Within r2SCAN meta-GGA, YInIr2O7 [Imma] is found to have a K0 of 218 GPa.